Computed values

We ran r2SCAN+rVV10 on the reaction S-S + HBr → S-Br + H-S of one molecule with one S-S bond in glassy GeS₂ (at one 2.06 Å bond picked for a low product, with the attacked S bonded to 1 S and 1 Ge, and the leaving S to 1 S and 1 Ge at an angle of 114° to the bond) (remark: not checked against measurements; a learned potential made the glass) and found that its relative energy ΔE of the reactant complex (free gas + empty glass = 0) is -0.50 eV. We ran PBE0-D3(BJ) on r2SCAN+rVV10 geometries on the reaction P-O + CH3OH → P-OCH3 + H-O of one molecule with one P-O bond in glassy phosphosilicate network of composition Si₃₂P₄O₇₄ with 0.125 P atoms per Si (attack on P with 4 O ligands, at one bond of length 1.58 Å selected for a low TS, leaving O attached to 1 P and 1 Si at 137° relative to the bond) (remark: not checked against measurements; the glass is a bond-switching model) and found that its relative energy ΔE of the reactant complex (free gas + empty glass = 0) is -0.55 eV. We ran rev-vdW-DF2 on r2SCAN+rVV10 geometries on the reaction Ge-Se + NH3 → Ge-NH2 + H-Se of one molecule with one Ge-Se bond in glassy GeSe₂ (one typical bond, r = 2.4 Å, θ(Ge–Se–Ge) = 101°, nearest neighbors of attacked Ge: 4 Se, of leaving Se: 2 Ge) (remark: not checked against measurements; a learned potential made the glass) and found that its relative energy ΔE of the reactant complex (free gas + empty glass = 0) is 0.31 eV. When the reaction Si-O + CH3OH → Si-OCH3 + H-O of one molecule with one Si-O bond in BPSG (Si₂₈B₆P₄O₇₅ model, Si:B:P = 14:3:2) (one 1.64 Å bond screened for low product energy, nearest neighbours 4 O for the attacked Si and 1 P plus 1 Si for the leaving O, whose bond angle is 137°) is calculated with r2SCAN+rVV10 (remark: not checked against measurements; the glass is a bond-switching model), the relative energy ΔE of the reactant complex (free gas + empty glass = 0) is -0.65 eV. We ran rev-vdW-DF2 on r2SCAN+rVV10 geometries on the reaction Hf-O + H2S → Hf-SH + H-O of one molecule with one Hf-O bond in glassy HfSiO₄ (for one 2.07 Å Hf–O linkage taken as typical, its attacked Hf having 6 bonds to O and its outgoing O having 1 to Si and 2 to Hf, at 100° and 141° to the linkage) (remark: not checked against measurements; a learned potential made the glass; the search is unsure in glasses with a metal) and found that its relative energy ΔE of the reactant complex (free gas + empty glass = 0) is 1.26 eV. When the reaction Si-N + H2 → Si-H + H-N of one molecule with one Si-N bond in glassy Hf₂Si₂O₅N₂ (one representative 1.69 Å bond, attacked Si coordinated by 2 O and 2 N, leaving N by 3 Si at 120° and 151° to that bond) is calculated with r2SCAN+rVV10 (remark: not checked against measurements; a learned potential made the glass; the search is unsure in glasses with a metal), the relative energy ΔE of the reactant complex (free gas + empty glass = 0) is -0.29 eV. We ran PBE0-D3(BJ) on r2SCAN+rVV10 geometries on the reaction B-N + CH3OH → B-OCH3 + H-N of one molecule with one B-N bond in SiBCN glass (H atomic fraction 8%, model stoichiometry Si₂₈B₂₄N₅₄C₈H₁₀) (one typical site, d(B–N) = 1.43 Å, attacked B bound to 2 N + 1 C, leaving N to 2 B + 1 Si, ∠(attacked–leaving–neighbor) = 107°, 120°) (remark: not checked against measurements; the glass is a bond-switching model; this glass's gap and easiest reactions may be those of defects) and found that its relative energy ΔE of the reactant complex (free gas + empty glass = 0) is -0.90 eV. We ran r2SCAN on r2SCAN+rVV10 geometries on the reaction Si-Si + HBr → Si-Br + H-Si of one molecule with one Si-Si bond in H₁₂Si₁₀₈ model of a-Si:H with 10% H (at one reaction site screened for a low transition-state energy, with a 2.33 Å bond, first shell of attacked Si: 4 Si, of leaving Si: 4 Si at 89°, 111° and 134° from that bond) (remark: not checked against measurements; a learned potential made the glass; some cells of the glass have a lower form) and found that its relative energy ΔE of the reactant complex (free gas + empty glass = 0) is -0.08 eV. We ran rev-vdW-DF2 on r2SCAN+rVV10 geometries on the reaction Ca-O + H2 → Ca-H + H-O of one molecule with one Ca-O bond in glassy CaMgSi₂O₆ (at one 2.24 Å bond picked for a low transition state, with the attacked Ca bonded to 5 O, and the leaving O to 1 Si, 1 Mg and 1 Ca at angles of 99° and 107° to the bond) (remark: not checked against measurements; a learned potential made the glass; other bonds change too; the search is unsure in glasses with a metal) and found that its relative energy ΔE of the reactant complex (free gas + empty glass = 0) is 0.07 eV. When the reaction Si-N + H2 → Si-H + H-N of one molecule with one Si-N bond in hydrogenated amorphous SiCN with 21 atomic percent hydrogen (simulated as Si₄₆N₃₂C₂₆H₂₈) (a single 1.81 Å bond taken as typical, Si under attack has 3 Si–N and 1 Si–C bonds, leaving N bridges 3 Si with angles of 113° and 121° to the attacked bond) is calculated with r2SCAN+rVV10 (remark: not checked against measurements; the glass is a bond-switching model; other bonds change too; this glass's gap and easiest reactions may be those of defects), the relative energy ΔE of the reactant complex (free gas + empty glass = 0) is 0.57 eV. We ran r2SCAN on r2SCAN+rVV10 geometries on the reaction Y-O + NH3 → Y-NH2 + H-O of one molecule with one Y-O bond in amorphous Y2Si2O7 (at one 2.37 Å bond picked as typical, with the attacked Y bonded to 7 O, and the leaving O to 1 Si and 2 Y at angles of 87° and 129° to the bond) (remark: not checked against measurements; a learned potential made the glass; other bonds change too; the search is unsure in glasses with a metal) and found that its relative energy ΔE of the reactant complex (free gas + empty glass = 0) is 2.06 eV. When the reaction Si-O + NH3 → Si-NH2 + H-O of one molecule with one Si-O bond in glassy ZrSiO₄ (one bond selected for low product energy, r = 1.68 Å, CN(attacked Si) = 4 O, CN(leaving O) = 1 Si + 2 Zr, angles to the bond at the leaving atom 101° and 129°) is calculated with PBE0-D3(BJ) on r2SCAN+rVV10 geometries (remark: not checked against measurements; a learned potential made the glass; other bonds change too; the search is unsure in glasses with a metal), the relative energy ΔE of the reactant complex (free gas + empty glass = 0) is -1.23 eV. We ran r2SCAN on r2SCAN+rVV10 geometries on the reaction Ta-O + HCl → Ta-Cl + H-O of one molecule with one Ta-O bond in amorphous Ta2O5 (at one 2.01 Å bond picked for a low transition state, with the attacked Ta bonded to 5 O, and the leaving O to 3 Ta at angles of 100° and 141° to the bond) (remark: not checked against measurements; a learned potential made the glass; the search is unsure in glasses with a metal) and found that its relative energy ΔE of the reactant complex (free gas + empty glass = 0) is 0.41 eV. We ran PBE0-D3(BJ) on r2SCAN+rVV10 geometries on the reaction Nb-O + H2 → Nb-H + H-O of one molecule with one Nb-O bond in glassy Nb₂O₅ (one typical bond, r = 1.86 Å, θ(Nb–O–Nb) = 145°, nearest neighbors of attacked Nb: 6 O, of leaving O: 2 Nb) (remark: not checked against measurements; a learned potential made the glass; the search is unsure in glasses with a metal) and found that its relative energy ΔE of the reactant complex (free gas + empty glass = 0) is 0.05 eV. We ran PBE0-D3(BJ) on r2SCAN+rVV10 geometries on the reaction Se-Se + H2 → Se-H + H-Se of one molecule with one Se-Se bond in glassy As₂Se₃ (representative 2.37 Å Se–Se bond, attacked Se with 1 Se + 1 As neighbours, leaving Se with 1 Se + 1 As at 101° to the bond) (remark: not checked against measurements; a learned potential made the glass) and found that its relative energy ΔE of the reactant complex (free gas + empty glass = 0) is 0.00 eV. When the reaction Si-CH3 + H2S → Si-SH + CH4 of one molecule with one Si-CH3 bond in porous organosilicate glass (SiCOH) with two methyl groups to three Si (modelled as Si27C18O45H54) (at one 1.84 Å bond picked for a low transition state, with the attacked Si bonded to 3 O and 1 C, and the leaving C to 3 H and 1 Si at angles of 111°, 111° and 111° to the bond) is calculated with r2SCAN+rVV10 (remark: not checked against measurements; the glass is a bond-switching model), the relative energy ΔE of the reactant complex (free gas + empty glass = 0) is -0.40 eV. When the reaction Zn-O + H2 → Zn-H + H-O of one molecule with one Zn-O bond in glassy Zn₂SiO₄ (at a representative 2.07 Å Zn–O bond, with the attacked Zn coordinated by 5 O, and the leaving O by 1 Si and 3 Zn at 96°, 117° and 121° to that bond) is calculated with PBE0-D3(BJ) on r2SCAN+rVV10 geometries (remark: not checked against measurements; a learned potential made the glass; the search is unsure in glasses with a metal), the relative energy ΔE of the reactant complex (free gas + empty glass = 0) is 0.76 eV. We ran rev-vdW-DF2 on r2SCAN+rVV10 geometries on the reaction Ta-N + NH3 → Ta-NH2 + H-N of one molecule with one Ta-N bond in glassy Ta₃N₅ (for cleavage of one 2.2 Å bond chosen for its low transition- and final-state energies, with attack on Ta bound to 6 N and the leaving N bridging 3 Ta at 94° and 172° to the cleaved bond) (remark: not checked against measurements; a learned potential made the glass; other bonds change too; the search is unsure in glasses with a metal) and found that its relative energy ΔE of the reactant complex (free gas + empty glass = 0) is 0.73 eV. We ran r2SCAN on r2SCAN+rVV10 geometries on the reaction Si-O + CH3OH → Si-OCH3 + H-O of one molecule with one Si-O bond in amorphous SiO₂ network averaging 1/6 OH group per Si atom (model stoichiometry Si₃₆O₇₅H₆) (one site picked for a low-lying product, d(Si–O) = 1.61 Å, ∠Si–O–Si = 141°, attacked Si bound to 4 O, leaving O to 2 Si) (remark: not checked against measurements; the glass is a bond-switching model) and found that its relative energy ΔE of the reactant complex (free gas + empty glass = 0) is 0.06 eV. When the reaction Hf-O + NH3 → Hf-NH2 + H-O of one molecule with one Hf-O bond in amorphous HfAl2O5 (at one 1.95 Å bond picked for a low transition state, with the attacked Hf bonded to 6 O, and the leaving O to 1 Al and 1 Hf at an angle of 161° to the bond) is calculated with rev-vdW-DF2 on r2SCAN+rVV10 geometries (remark: not checked against measurements; a learned potential made the glass; other bonds change too; the search is unsure in glasses with a metal; includes a lasting rearrangement of the glass), the relative energy ΔE of the reactant complex (free gas + empty glass = 0) is 0.93 eV. When the reaction Ga-O + NH3 → Ga-NH2 + H-O of one molecule with one Ga-O bond in glassy InGaZnO₄ (at a 1.84 Å scissile bond chosen as representative, where the attacked gallium has 4 O ligands and the leaving oxygen binds 2 Ga and 1 Zn at 118° and 122° to the bond) is calculated with PBE0-D3(BJ) on r2SCAN+rVV10 geometries (remark: not checked against measurements; a learned potential made the glass; other bonds change too; the search is unsure in glasses with a metal), the relative energy ΔE of the reactant complex (free gas + empty glass = 0) is 0.27 eV. When the reaction Si-O + HCl → Si-Cl + H-O of one molecule with one Si-O bond in glassy Si₄O₅N₂ (representative scissile bond of 1.61 Å, attacked Si center bearing 2 O and 2 N, departing O 2-fold coordinated by Si with a bond angle of 167°) is calculated with r2SCAN+rVV10 (remark: not checked against measurements; a learned potential made the glass), the relative energy ΔE of the reactant complex (free gas + empty glass = 0) is 0.47 eV. When the reaction Si-O + H2S → Si-SH + H-O of one molecule with one Si-O bond in SiOCN glass (H atomic fraction 11%, model stoichiometry Si₄₀O₄₀N₁₈C₁₀H₁₄) (for one 1.63 Å Si–O bond chosen for its low-energy transition state, attacked Si coordinated by 4 O, leaving O by 2 Si, Si–O–Si angle 144°) is calculated with rev-vdW-DF2 on r2SCAN+rVV10 geometries (remark: not checked against measurements; the glass is a bond-switching model), the relative energy ΔE of the reactant complex (free gas + empty glass = 0) is -0.63 eV. When the reaction Al-O + CH3OH → Al-OCH3 + H-O of one molecule with one Al-O bond in glassy LaAlO₃ (at one 1.78 Å bond picked for a low transition state and for a low product, with the attacked Al bonded to 4 O, and the leaving O to 3 Al and 1 La at angles of 91°, 92° and 175° to the bond) is calculated with r2SCAN+rVV10 (remark: not checked against measurements; a learned potential made the glass; the search is unsure in glasses with a metal), the relative energy ΔE of the reactant complex (free gas + empty glass = 0) is 0.05 eV.